First-principles data

[HSE06 + SOC] AlAs1−xSbx (x = 0.125)–AlxGa1−xAs (x = 0.875) heterointerface, coherently strained to (001)-oriented GaAs: electron barrier from the first layer into the second = 0.117 eV, hole barrier from the first layer into the second = 0.224 eV, calculated first layer's gap = 1.624 eV, calculated second layer's gap = 1.965 eV